Simulation summary

* Nb6Mo5Al in C2/m, Zr(Nb) defect (next to 2 Al, 6 Mo and 6 Nb), 1/12 substitution: r²SCAN density of states N(E) averaged over approximately E_F ± 0.4 eV 0.649 states/eV per atom
* MnIr3 in Pm-3m: SOGGA density of states N(E) averaged over approximately E_F ± 0.4 eV 0.946 states/eV per atom, spin polarization ratio near the Fermi energy 36.58 %, maximum local spin moment 2.302 μ_B